Computed values

Zn_6 on F-terminated TiN(111), F filling every site of the next N layer (adsorption only, no surface reaction) was studied in r2SCAN+rVV10 (remark: this method missed its lab check; a larger cell may hold a lower, longer shape; an idealized termination), where its energy change on going from the flat-lying to the heaped or upright form equals -0.20 eV. Ir diffusing by the vacancy mechanism in orthorhombic molybdenum hemicarbide (#60) (on the Mo site, paired with a V_Mo, axes a < c < b) was studied in r2SCAN (remark: not checked against measurements), where its binding energy of the solute–vacancy pair (positive values mean binding) equals 0.49 eV.